DFT results

SOGGA run on CdCoO2 [P4/nmm] (remark: not the ground state) finished: computed band-gap energy = 0.00 eV
hybrid DFT (HSE06) run on Ba6IrO [P-31m] finished: computed band-gap energy = 0.00 eV